DFT results

With r²SCAN, we obtain for Ir-193 Mossbauer data on Fe5RhIr6 in Cmmm an average Mössbauer isomer shift (IS) referenced to iridium metal of 0.50 mm/s.
With r²SCAN, we obtain for LaMgZn5 in Pnma an E_form of -0.32 eV per atom.
With r²SCAN, we obtain for Ni2P in Pnma a first-neighbor distance r(Ni–P) of 2.16 Å.
With r²SCAN+rVV10, we obtain for AgPb(BF4)F2 in P1 a first-neighbor distance r(B–F) of 1.39 Å, a first-neighbor distance r(Ag–F) of 2.22 Å and a first-neighbor distance r(Pb–F) of 2.33 Å.
Calculations on calcium arsenide in R-3c with r²SCAN+rVV10 yield an in-plane (ab) hole effective mass of 6.6 m_e and a hole effective mass along the c axis of 0.44 m_e.
Calculations on CaMg4Ge2 in P42/mnm with r²SCAN yield an average atomic basin volume of calcium from Bader analysis of 16.0 Å³, an average atomic basin volume of magnesium from Bader analysis of 8.6 Å³ and an average atomic basin volume of germanium from Bader analysis of 48.0 Å³.
With HSE06, we obtain for Cs3MoF7 in P4/mbm a largest absolute integrated magnetization in any Mo atomic sphere of 1.09 μ_B.
With r²SCAN, we obtain for Ta8Nb21 in I4/m a N(E_F) including spin-orbit coupling of 1.35 per eV per atom and a SOC-corrected cohesive energy of 6.68 eV per atom.
Calculations on Na3CmV2O8 in P21/c with r²SCAN yield a V_zz(V) of -0.81 ×10²¹ V/m², a V quadrupolar asymmetry parameter η_Q of 0.79, a V quadrupolar coupling magnitude of 1.02 MHz and a highest NQR transition frequency for V of 0.205 MHz.
Calculations on MoPd8Pt2 in P-1 with r²SCAN yield a N(E_F) including spin-orbit coupling of 0.82 per eV per atom.
With r²SCAN, we obtain for SrMgIn6 in Amm2 an Im ε_inter at ħω = 0.5 eV of 135, an Im ε_inter at ħω = 0.75 eV of 82, an Im ε_inter at ħω = 1 eV of 66, an Im ε_inter at ħω = 1.25 eV of 47, an Im ε_inter at ħω = 1.5 eV of 35 and an Im ε_inter at ħω = 2 eV of 20.
Calculations on Rb5NaF6 in C2/m with r²SCAN shifted to the HSE06 gap yield an E_onset (direct absorption, α = 1/μm) of 7.71 eV, a calculated excess of the optical onset over the energy gap of 0.10 eV, an E_onset (direct absorption, α = 10/μm) of 8.66 eV, an α_dir(589 nm) of 0.00 per μm and a theoretical maximum power conversion efficiency of a 0.5 μm thick solar cell from direct absorption of 0.0 %.
Calculations on EuPdZn in Pnma with r²SCAN yield an average atomic basin volume of europium from Bader analysis of 20.0 Å³, an average atomic basin volume of palladium from Bader analysis of 25.1 Å³ and an average atomic basin volume of zinc from Bader analysis of 17.7 Å³.
Calculations on Cu5Mn2(PO4)4(OH)2 in P-1 with r²SCAN+U yield a density of states effective mass for electrons of 15 m_e, an effective DOS N_c (T = 300 K) of 1.4e+21 per cm³, an energy difference from the first conduction band to the next with the same spin of 0.03 eV, a m_h* of 36 m_e, a density-of-states mass m_d* for holes of 15 m_e and an effective density of states in the valence band at 300 K of 1.4e+21 per cm³.
With r²SCAN, we obtain for Cs3Pb2CuF9 in C2/m a Cu-projected spin moment magnitude from a calculation with spin-orbit coupling of 0.75 μ_B.
Calculations on PrYCu2O2S2 in P4mm with r²SCAN yield a first-neighbor distance r(Y–O) of 2.22 Å, a first-neighbor distance r(Pr–O) of 2.34 Å and a first-neighbor distance r(Cu–S) of 2.37 Å.
Calculations on Ti4TaIn in C2/m with r²SCAN yield a N(E_F) including spin-orbit coupling of 1.03 per eV per atom.
With r²SCAN, we obtain for Ba2MgIn7 in P-4m2 a calculated E_g of 0.00 eV.
With r²SCAN+rVV10, we obtain for C12H9I2N3Pb in Cc a [101] hole mass of 1.7 m_e, a m_h* (∥ b) of 3.8 m_e and a hole effective mass along a direction 13° from [10−1] of 4.6 m_e.
Calculations on Cu2SiTe4 in P-42m with r²SCAN+rVV10 yield a ⟨q_Bader⟩(Cu) of 0.19 e, a ⟨q_Bader⟩(Si) of 0.80 e and a ⟨q_Bader⟩(Te) of -0.30 e.
Calculations on Ba4PdAs in P2/m with r²SCAN+rVV10 yield a 44 component of the elastic stiffness tensor in Voigt notation of 6.2 GPa, a 55 component of the elastic stiffness tensor in Voigt notation of 4.5 GPa, a 66 component of the elastic stiffness tensor in Voigt notation of 4.2 GPa, a 15 component of the elastic stiffness tensor in Voigt notation of 1.8 GPa, a 25 component of the elastic stiffness tensor in Voigt notation of -2.0 GPa and a 35 component of the elastic stiffness tensor in Voigt notation of -3.7 GPa.
With r²SCAN+rVV10, we obtain for Sn-119 Mossbauer data on NpSn2Cl8 in C2/m a δ_IS (Sn, rel. to CaSnO3 or SnO2) of 4.22 mm/s, a nuclear quadrupole splitting of Sn of 0.84 mm/s, a V_zz(Sn) of -9.08 ×10²¹ V/m² and a Sn quadrupolar asymmetry parameter η_Q of 0.88.
Calculations on Rh5Zn4Si in P4/mmm with r²SCAN yield an unscreened free-carrier plasma energy ħω_p of 5.16 eV, an unscreened plasma energy (minimum over polarisation directions) of 3.79 eV, a lowest plasmon excitation energy of 19.56 eV, a localised surface plasmon Q factor (−ε_1/ε_2) for 633 nm light of 0.17, a solar absorptance at zero transmittance of 40 % and a luminous transmittance of a 10 nm thick film of 30 %.
Calculations on NpSn2S4 in Cmmm with r²SCAN+rVV10 yield an E_form of -1.00 eV per atom.